First-principles data

formula, space group, system, method, remark, result
an extra Ga atom in amorphous SiBCN with 8% H, -, "charge +3, Fermi level at mid-gap, mean over cells' lowest sites", r2SCAN meta-GGA, not checked against measurements; the glass is a bond-switching model; the guest binds to a flaw of the glass in some cells; the glass settled further in some cells, dissolution energy relative to bulk Ga 2.65 eV; dissolution energy with respect to a free Ga atom -0.19 eV
4H-SiC, -, "F substituting for C complexed with a Si vacancy, 4H polytype, charge 0, spin 1/2, on the hexagonal site of C and the quasi-cubic site of Si, about C1 symmetry, nucleus: C with 3 Si at 1.83 Å, with the most spin", r²SCAN on HSE06 geometries, -, ∫(ρ↑ − ρ↓) dV over the atom's Voronoi cell 0.597 electrons
the reaction cyclo[C(CH2CH3)(SiH3)CHCHCHCH]* → cyclo[C(CH2CH3)(SiH2)CHCHCHCH]* + H* on Si-terminated CoSi2(111), -, -, RPBE//rev-vdW-DF2, "the reactant is unbound in this method, so this means little", activation energy (Ea) relative to the adsorbed reactant state 1.06 eV
the gas-phase dissociation MoO2ClBr⁺ → MoOClBr⁺ + O, -, -, ωB97M-V//ωB97X-D3(BJ), not checked against measurements, 0 K dissociation energy 3.85 eV
a-HfO2 (6.7 OH/nm²), -, "reaction O-H* + Ru(EtCp)2 → O-Ru(EtCp)* + EtCpH (Ru(EtCp)2 = bis(ethylcyclopentadienyl)ruthenium) at a full inhibitor layer of acetylacetone (enol) (bound by Hacac + OH* → C5H7O2* + H2O; 3.3 per nm²), less one molecule per cell,, 1.19 nm² cell, gas at 10 Pa", transition-state theory on HSE06-D3(BJ)//r²SCAN+rVV10, "not checked against measurements; a higher saddle may lie on the way; crowded by its periodic images; from a constrained structure, not a true saddle; one patch of a glass that a learned potential made; with estimated vibrations", Arrhenius parameter Ea for the rate constant from the adsorbed state at 250 °C 3.33 eV; log10(k/s⁻¹) from the adsorbed state at 250 °C -19.6
reaction Al(Me-amd)* → Al* + Me-amd* on Ir(111), -, "Me-amd: N,N'-dimethylacetamidinate", rev-vdW-DF2, this method missed its lab check, activation energy (Ea) relative to the adsorbed reactant state 0.76 eV
aq. reaction yielding H2O + Si(OSiH3)3(OP(O)(OH)2) from H3PO4 + Si(OH)(OSiH3)3, -, "undissociated molecules at 1 mol/L in pure water, no explicit solvent", r²SCAN-D4/SMD//B3LYP-D4, checked against only a few measurements, ΔG_rxn at 25 °C 9.1 kJ/mol
reaction ring-C6* → chain-C6* on Ru/Si-terminated CsCl-type RuSi(110), -, "chain-C6: a chain of bare carbon atoms, ring-C6: a ring of bare carbon atoms", r²SCAN+rVV10//rev-vdW-DF2, not checked against measurements; the surface itself rearranges, "reaction energy relative to isolated adsorbed species, without coadsorbate interactions 0.19 eV"
reduced-density amorphous InGaZnO4 (ρ = 5.53 g cm⁻³), -, "O atom (bonded to 3 In; to 4 In without the defect; 2.58 Å from the defect) at an O vacancy holding one H (charge -1; as H on metal; the missing O was bonded to 3 In and 1 Ga; nearest metals Zn at 1.4 Å, In at 1.8 Å, In at 2.3 Å, Ga at 3.0 Å and Ga at 3.5 Å)", HSE06 on r²SCAN geometries, "such values missed their lab check; a learned potential made the glass; metals trap two of the electrons, and in HSE06 such forms are almost never as stable as charge +1; includes a lasting rearrangement of the glass", ¹⁷O C_Q 5.35 MHz
Ni3Mg2Si Laves phase, -, r2SCAN structure, r2SCAN meta-GGA, -, ρ₀λ product along a (constant mean free path approximation) 27.8 ×10⁻¹⁶ Ω m²; ρλ along the c axis at constant λ 8.88 ×10⁻¹⁶ Ω m²; constant-mean-free-path ρλ (harmonic mean over the three principal axes) 16.3 ×10⁻¹⁶ Ω m²
"reaction Si(OH)3-OAl(OH)2(H2O) + H2O assisted by H3PO4 (aqueous Si–O cleavage, Al silicate cluster model)", -, "3 further explicit waters, etchant at 1 mol/L, associative path", PBE0-D3(BJ)/SMD//B3LYP-D4, "this method missed its lab check; the change with temperature is unreliable; the metal has fewer neighbors than in many solids, so may react far more easily than its film; the metal may hold too few waters; forms with a further bridge, which can be much lower, were left out", log10 of the pseudo-first-order Eyring rate constant per bond in s⁻¹ at 80 °C and 1 mol/L etchant 0.8; log10 of the pseudo-first-order Eyring rate constant per bond in s⁻¹ at 160 °C and 1 mol/L etchant 2.9
"P21/c-phase ZrO2 with 3.12% of cation sites Al, 3.12% of cation sites Sc and 1.56% of O sites vacant to compensate charge", -, "stress-free, one quasi-random Zr30AlScO63 cell", r²SCAN+rVV10, not checked against measurements, Hill-averaged bulk modulus 179 GPa; polycrystalline shear modulus in the Hill approximation 92 GPa
a-SiO2 (4.1 OH/nm²), -, "ZrCl4 adsorbed, 1.45 nm² cell", transition-state theory on optB88-vdW//r²SCAN+rVV10, not checked against measurements; one patch of a glass that a learned potential made; the slab has a lower form, Arrhenius desorption activation energy of the intact molecule at 250 °C 1.17 eV; log10 k_des (k_des in s⁻¹) for desorption of the intact molecule at 150 °C 3.4; log10 k_des (k_des in s⁻¹) for desorption of the intact molecule at 250 °C 6.1; log10 k_des (k_des in s⁻¹) for desorption of the intact molecule at 350 °C 7.9; log10 k_des (k_des in s⁻¹) for desorption of the intact molecule at 450 °C 9.2
"Hf0.5Zr0.5O2, non-polar orthorhombic phase (Pbcn), W on 12.5% and compensating vacancies on 6.25% of cation sites", -, "stress-free, one quasi-random Zr14Hf12W4O64 cell", r²SCAN+rVV10, -, effective coordination number of O 2.7; mean bond distance of O to its bonded neighbours 2.063 Å
bixbyite In2O3, -, "Ti substituting for In complexed with an In vacancy, charge -1, spin 1/2, on the In site with 6 O at a mean 2.18 Å and the In site with 6 O at a mean 2.19 Å, about C1 symmetry, nucleus: In with 6 O at 2.13 to 2.23 Å, 4.7 Å from the atom with the most spin", DD-PBE0 on HSE06 geometries, this charge is never the stable one; the isotropic part lacks core polarization, ¹¹⁵In isotropic hyperfine constant -19.1 MHz; b(¹¹⁵In) (A∥ = a + 2b) 0.99 MHz
Rh(CH2CHCH2)* + H* -> Rh* + CH3CHCH2* on rhodium(111), -, -, r²SCAN+rVV10//rev-vdW-DF2, "the same calculation in rev-vdW-DF2 missed its lab check; the saddle is only one stage's, and another may be higher; DFT didn't follow the whole path; the slab's lower magnetic state isn't used", barrier height from the separately adsorbed reactants 0.74 eV
amorphous In-Zn-O with In:Zn = 1:3, -, "O atom (bonded to 1 In and 3 Zn; 3.78 Å from the defect) at an O vacancy holding one H (charge -1; as H on metal; the missing O was bonded to 1 In and 3 Zn; nearest metals Zn at 1.5 Å, Zn at 1.8 Å, In at 2.0 Å, Zn at 2.5 Å and Zn at 3.1 Å)", HSE06 on r²SCAN geometries, "such values missed their lab check; a learned potential made the glass; it may ionize in a larger cell; metals trap two of the electrons, and in HSE06 such forms are almost never as stable as charge +1", ¹⁷O C_Q 2.12 MHz
rhombohedral LaAlO3, R-3c, interstitial Ti, r2SCAN meta-GGA, this charge state isn't settled, "nearest-neighbour distance dNN of Ti (neighbour: O), charge +2 1.91 Å"
monoclinic (P21/c) ZrO2 with Y on 9.38% of the cation sites and V on 9.38% of the cation sites, -, "stress-free, one quasi-random Zr26Y3V3O64 cell", r²SCAN+rVV10, not checked against measurements, average high-frequency dielectric constant ε∞ 5.06
"aqueous conversion of [MoO3(C2H3O2)(OH)]²⁻ (distorted trigonal bipyramidal, singlet, ligand bound by 1 carboxyl O) to [MoO3(C2H3O2)(OH)(H2O)]²⁻ (octahedral, singlet, ligand bound by 1 carboxyl O)", -, "balanced by liquid water; ligand, in any protonation state: acetate", ωB97M-V/SMD//B3LYP-D4 with no outer waters, not checked against measurements, Gibbs energy change under standard-state conditions at 25 °C 19.4 kJ/mol
"OH on the rutile SnO2 (110) surface, bare", -, "coverage 0.78 per nm², intact", ωB97M-V//r²SCAN+rVV10, not checked against measurements; depends on the slab's thickness, "E_slab+ads − E_slab − E_ads,free -1.42 eV"
atomic N adsorbed on Al/Ir-terminated IrAl(110), -, -, rev-vdW-DF2, -, net atoms-in-molecules (AIM) charge of the adsorbate -1.67 e; ΔΦ upon adsorption (1 adsorbate per 1.02 nm²) -0.09 eV; ω_max of the adsorbate (harmonic) 708 1/cm
"the aqueous conversion of [Ga(C2H5O7P2)(OH)(H2O)2]⁻ (trigonal bipyramidal, singlet, ligand bound by 2 phosphoryl O, protonated at alcohol O and phosphoryl O) to [Ga(C2H6O7P2)(OH)2(H2O)]⁻ (trigonal bipyramidal, singlet, ligand bound by 2 phosphoryl O, protonated at alcohol O and phosphoryl O ×2)", -, "balanced by liquid water; ligand, in any protonation state: 1-hydroxyethane-1,1-diphosphonate", ωB97M-V/SMD//B3LYP-D4 with no outer waters, not checked against measurements, Gibbs energy change under standard-state conditions at 25 °C 4.8 kJ/mol
CHC(ads) → C2(ads) + H(ads) on hexagonal MoSi2(10-11) (Si termination), -, -, RPBE//rev-vdW-DF2, "the barrier may be too low, as DFT didn't follow the whole path", activation energy (Ea) relative to the adsorbed reactant state 1.83 eV
two-atom system of uncharged S and La in free space, -, "lowest electronic state found, classical scattering by the repulsive part of the potential, by centre-of-mass energy", scalar-relativistic r²SCAN, not checked against measurements, momentum-transfer cross section at 100 eV 4.62 Å²; momentum-transfer cross section at 300 eV 2.77 Å²; momentum-transfer cross section at 1000 eV 1.35 Å²; momentum-transfer cross section at 3000 eV 0.656 Å²
Co at the Σ11 [1-10] symmetric tilt grain boundary with (113) boundary plane in fcc Cu, -, "substituting for Cu, 4.72 solute atoms per nm²", DFT-LDA, the solute's site lies off the boundary plane, μ(Co solute) 1.10 μB
the aqueous equilibrium [Ni(H2O)6]²⁺ + C6H8N3O2⁻ ⇌ [Ni(C6H8N3O2)(H2O)3]⁺ + 3 H2O, -, "ligand, in any protonation state: L-histidinate", r²SCAN-D4/SMD//B3LYP-D4 with no outer waters, the same calculation in ωB97M-V/SMD missed its lab check; the method's mean absolute error on like measurements is 8.8 log units, log K for binding at 25 °C 22.7
"hydroxylated monoclinic ZrO2(-111), with 4.5 bridging OH per nm²", -, "reaction O-[C4H12NSi]* + MoO2Cl2 → O-MoOCl2(O[C4H12NSi])* at a full inhibitor layer of bis(dimethylamino)dimethylsilane (bound by SiMe2(NMe2)2 + H* → SiC4H12N* + C2H7N; 2.3 per nm²), 1.33 nm² cell, gas at 10 Pa", transition-state theory on rev-vdW-DF2//r²SCAN+rVV10, "not checked against measurements; from a constrained structure, not a true saddle; the reference layer relaxed to a lower form; the top may be a constrained point on the way into the layer; with estimated vibrations", log10(k/s⁻¹) from the adsorbed state at 400 °C -3.0
Co(CH3CH(CH3)NC(CH3)NC(CH3)CH3)(iPr-amd) adsorbed on Co/Si-terminated CoSi(100), -, "iPr-amd: N,N'-diisopropylacetamidinate", RPBE//rev-vdW-DF2, "the same calculation in rev-vdW-DF2 missed its lab check; some starts fell apart, so it may be short-lived", formation energy w.r.t. Co(s) + CH4(g) + NH3(g) + H2(g) 19.04 eV
bare TiN(100), -, "surface Ti atom (bonded to 5 N, and to Cl of the adsorbate; 0.1 Å above the adsorbate-free surface's top heavy atom; one of 2 alike) beside the adsorbed product of the step HfCl3* → HfCl2* + Cl* (earlier: HfCl4 dissociates at its bond to Cl), coverage 0.86 per nm²", r²SCAN ΔSCF on r²SCAN+rVV10 geometries, "its lab check passed, but had no case like this; the product may have lower forms", "Ti 2p3/2 binding energy shift relative to the substrate peak 0.58 eV; Ti 2p3/2 CLS in the initial-state approximation, relative to the substrate peak 0.64 eV; final-state contribution to the Ti 2p3/2 core-level shift relative to the substrate peak -0.06 eV"
the reaction CH2CC* → CHCC* + H* on Si-terminated NiSi2(111), -, -, harmonic transition-state theory on rev-vdW-DF2, this method missed its lab check on barriers, log10 kf(200 °C) in s⁻¹ -2.3; log10 kf(300 °C) in s⁻¹ 0.4; log10 kf(400 °C) in s⁻¹ 2.3; base-10 logarithm of the per-site reverse rate constant in s⁻¹ at 300 °C and unit coverages 3.9
bare Mo(110), -, "surface Mo atom (bonded to 10 Mo, and to B of the adsorbate; level with the adsorbate-free surface's top heavy atom) beside the adsorbed product of the step BH3 → BH2* + H*, coverage 0.89 per nm²", r²SCAN ΔSCF on r²SCAN+rVV10 geometries, "its lab check passed, but had no case like this; the product may have lower forms", "EB(Mo 3d5/2) (EF = 0, calibrated to one experimental line) 227.74 eV; Mo 3d5/2 binding energy shift relative to the substrate peak -0.16 eV; Mo 3d5/2 CLS in the initial-state approximation, relative to the substrate peak -0.02 eV; final-state contribution to the Mo 3d5/2 core-level shift relative to the substrate peak -0.14 eV"